| formula | symmetry | case | method | remark | result |
|---|---|---|---|---|---|
| Ge2C | P3m1 | pressure: 2 GPa | MACE-MPA-0 (machine-learned potential) | - | average volume per atom 15 Å^3/atom |
| CdHg2Se3 | Cm | - | PBEsol+D3 | - | E_f -0.3 eV per atom |
| ZrSn4S8Se2 | P3m1 | - | r2SCAN meta-GGA | doubtful: it includes the strain energy of another functional's geometry | E_f -0.7 eV per atom |
| Si | Pm-3m | - | DFT (PBEsol) | - | N(E) within ~0.2 eV of EF 0.425 states/eV per atom |